Calculations on the (001) surface of Pd3PtGe2 (C2/c) (7.6 Å film) with HSEsol yield an electronic density of states near the Fermi level (within about 0.2 eV) of 0.295 states/eV per atom. With optB88-vdW, we obtain for a Zn atom occupying an In lattice site in cubic Pd-In compound Pd7In (Fm-3m) (1/4 substitution) an electronic density of states near the Fermi level (within about 0.4 eV) of 1.195 states/eV per atom. Calculations on a (110)-oriented surface of orthorhombic CuMoO4 (copper(II) molybdate) (Cmcm) (14.4 Å thick layer) with DFT (r2SCAN) yield an ionization potential (IP) of 5.62 eV. Calculations on a (10-10)-oriented surface of rhombohedral Ag-Cu-Ni-Sn compound AgCuNiSn (R-3m) (6.3 Å thick layer) with DFT-PBEsol yield an electronic density of states near the Fermi level (within about 0.2 eV) of 0.540 states/eV per atom. With r²SCAN+D4, we obtain for a F atom occupying a N lattice site in zinc blende gallium(III) nitride (F-43m) (1/16 substitution) a substitutional energy of 0.51 eV. Calculations on a (110)-oriented surface of tetragonal W-Mo-Cr compound WMo2Cr (P4mm) (6.5 Å thick layer) with r²SCAN+rVV10 yield an electronic density of states near the Fermi level (within about 0.2 eV) of 0.787 states/eV per atom. Calculations on the neutral Se vacancy (site 7 of 8) in trigonal Sn4PtS2Se8 (P3m1) (relative to the pure elements, supercell of 45 atoms) with rVV10 yield a defect formation energy of 0.91 eV. With HSE12s, we obtain for the neutral Rh vacancy (site 3 of 3) in tetragonal Rh-Pt compound Rh5Pt2 (I4/mmm) (35-site supercell) an electronic density of states near the Fermi level (within about 0.4 eV) of 0.946 states/eV per atom. Calculations on a vanadium atom occupying a Sn lattice site in cubic Ba2TiSnO6 (barium titanium tin oxide) (Fm-3m) (1/4 substitution) with MGGAC yield a net spin magnetization integrated over the cell of 1.001 μB and a largest local spin magnetic moment μ_spin of 0.949 μB. With DFT-PBEsol, we obtain for CaIrSn (P31m) an electronic density of states near the Fermi level (within about 0.4 eV) of 0.496 states/eV per atom. With DFT (r2SCAN), we obtain for a B atom occupying a C lattice site in tetragonal Ta4NbC4 (tantalum niobium carbide) (I4/m) (1/16 substitution) a substitutional energy of 0.28 eV. Calculations on In5PAs2Sb2 (Imm2) with hybrid DFT (HSE06) yield a calculated lowest direct band-gap energy E_dir of 0.277 eV. With DFT (r2SCAN), we obtain for an In atom occupying a Zn lattice site in cubic Cd3ZnSe4 (cadmium zinc selenide) (P-43m) (1/4 substitution) a substitutional energy of 1.03 eV. Calculations on neutral interstitial Mn in tetragonal Mn-Au-Cu compound MnAu5Cu (P4/mmm) (relative to the pure elements, supercell of 28 atoms) with DFT (r2SCAN) yield a defect formation energy of -0.41 eV. Calculations on monoclinic Ru-Pt compound Ru6Pt (C2/m) with PET-OMAD-S (machine-learned potential) yield a mean atomic volume of 13.6 Å³ per atom. Calculations on a neutral In-on-Pt antisite in Rh2PtIn (I4/mmm) (32-atom cell, from the pure elements) with DFT-PBEsol yield a defect formation energy of -0.62 eV. With hybrid DFT (HSE06), we obtain for neutral S on the W site (6-fold site) in a sheet of WSTe (36-site supercell) a calculated largest eigenvalue gap in the neighborhood of the Fermi level of 0.891 eV and a calculated E_LUMO − E_HOMO of 0.891 eV. Calculations on B substituting for C (next to 1 Nb and 5 Ti) in Ti3Nb2C4 (C2/m) (1 in 12) with HISS yield an electronic density of states near the Fermi level (within about 0.4 eV) of 0.257 states/eV per atom. Calculations on a Pt atom occupying a Fe lattice site in rhombohedral Mn-Fe-Ir-Al compound MnFeIrAl (R3m) (1/8 substitution) with mBEEF (remark: doubtful: it includes the strain energy of another functional's geometry) yield a substitutional energy of -0.23 eV. Calculations on orthorhombic Ag-Au-Cu-Ga compound Ag3AuCu2Ga4 (Amm2) with DFT (LDA) (remark: doubtful: it includes the strain energy of another functional's geometry) yield a mixing energy relative to Ag2CuGa2 and Au2CuGa2 in the I4mm structure of -12.35 meV atom⁻¹. With r²SCAN+D3(BJ), we obtain for a (100)-oriented surface of orthorhombic BaMg2O3 (barium magnesium oxide) (Immm) (7.1 Å thick layer) an ionization potential (IP) of 4.68 eV. With r²SCAN+D3(BJ), we obtain for neutral Mg on the Sn site in orthorhombic MgSn2O3 (magnesium tin oxide) (Pmmn) (24-site supercell) a mean outward displacement of first-shell atoms from the defect site of 0.115 Å and a maximum displacement of a host atom from its unrelaxed position of 0.352 Å. With HSE12s+SOC, we obtain for the (100) surface of TaNbMo2 (Cmm2) (9.5 Å film) an E_vac − E_F of 3.60 eV. With hybrid DFT (HSE06), we obtain for a Cd atom occupying a Ga lattice site (6-fold site) in monoclinic Y-Cu-Ga compound Y3Cu2Ga9 (C2/m) (1/18 substitution) an electronic density of states near the Fermi level (within about 0.4 eV) of 0.266 states/eV per atom. Calculations on orthorhombic Mn2Rh3Ge (manganese rhodium germanide) (Cmmm) with DFT (r2SCAN) yield a lowest zone-center optical phonon frequency (negative if imaginary) of 103.0 1/cm. Calculations on a Re atom occupying a Hf lattice site in tetragonal Hf2Ge (hafnium germanide) (I4/mcm) (1/16 substitution) with DFT-PBEsol yield an electronic density of states near the Fermi level (within about 0.4 eV) of 0.441 states/eV per atom. Calculations on a (010)-oriented surface of monoclinic LiVTiSe4 (lithium vanadium titanium selenide) (Cm) (8.7 Å thick layer) with MS-PBEl (remark: doubtful) yield a largest local spin magnetic moment μ_spin of 1.757 μB. With DFT (r2SCAN), we obtain for the neutral Ba vacancy (site 2 of 2) in monoclinic Ba3Zn4Ge2 (barium zinc germanide) (C2/m) (27-site supercell) an electronic density of states near the Fermi level (within about 0.4 eV) of 0.497 states/eV per atom. Calculations on a neutral N vacancy (site 1 of 5) in Ti2W4CN5 (P3m1) (48-atom cell) with DFT (r2SCAN) yield an electronic density of states near the Fermi level (within about 0.4 eV) of 0.364 states/eV per atom. With BEEF-vdW, we obtain for a Pb atom occupying an In lattice site (next to 3 Cu, 3 In and 8 Ni) in trigonal Ni-Cu-In compound Ni5Cu3In4 (P3m1) (1/12 substitution) an electronic density of states near the Fermi level (within about 0.4 eV) of 0.552 states/eV per atom. With DFT (r2SCAN), we obtain for a (100)-oriented surface of tetragonal K2RuCl4Br2 (I4/mmm) (10.4 Å thick layer) an average nearest-neighbor distance of 2.594 Å, a distance between the top and bottom atomic planes of the slab of 10.28 Å and a minimum distance between any two atoms of 2.312 Å. Calculations on tetragonal Ti-Ni-Cu compound TiNi4Cu3 (I4/mmm) with DFT-PBEsol yield a C33 of 238.0 GPa, a C44 of 109.4 GPa, a ν_VRH of 0.334, a polycrystalline longitudinal sound velocity of 5.791 km/s, an isotropic aggregate V_S of 2.892 km/s and a θ_D from the mean sound velocity of 431.5 K.